Q: What does r²SCAN+rVV10 give for Sr4BiAsO [I4mm]?
A: The √⟨u_c²⟩ of Sr at 298 K is 0.111 Å, the rms displacement of Sr perpendicular to c at 298 K is 0.112 Å, the √⟨u_c²⟩ of Bi at 298 K is 0.088 Å, the rms displacement of Bi perpendicular to c at 298 K is 0.102 Å, the √⟨u_c²⟩ of As at 298 K is 0.092 Å and the rms displacement of As perpendicular to c at 298 K is 0.106 Å.

Q: What does r²SCAN+rVV10 give for AgIn2SbTe2 [Cmc2_1] (T = 300 K)?
A: The frequency below which phonons contribute 50% of κL in 100 nm grains is 26 cm^-1 and the frequency below which phonons contribute 90% of κL in 100 nm grains is 72 cm^-1.

Q: What does r2SCAN give for TeSe [P1]?
A: The Fröhlich effective mass for holes is 0.39 m₀ and the electron effective mass in the Fröhlich model is 0.13 m₀.

Q: What does r2SCAN give for SrGe2O5 [P-1]?
A: The Δa/a0 in percent at a ΔV/V0 of 1% is 0.51, the Δb/b (%) per 1% ΔV/V is 0.18 and the percentage change in lattice constant c for a volume change of 1% is 0.22.